magnesium metasilicate post-perovskite in Cmcm by r2SCAN+D3(BJ) => min. optical phonon freq. at Γ (imag. as negative) 216.1 cm⁻¹, average lattice thermal conductivity at room temperature 18.33 W m-1 K-1, average κ_L at room temperature (isotopically pure) 18.68 W m-1 K-1; vs experimental value: MgSiO3 (enstatite, Pbca): thermal conductivity 4.34 W/(m K) (293 K)
α-quartz silicon(IV) oxide by AM05 => calculated band gap E_g 5.74 eV; vs experimental value: band gap 9.0 eV (quartz, approximate)
MgZnCd2Te3Se in Cm by PBEsol => ΔE_f -0.54 eV atom⁻¹
AgZnAsS₄ in I4̄ by r2SCAN => density ρ 4.102 g/cm^3, nearest-neighbor distance averaged over all atoms 2.267 angstrom, unit-cell edge length a 5.526 angstrom, c lattice constant 9.977 angstrom, mean first-shell distance at the S site 2.194 angstrom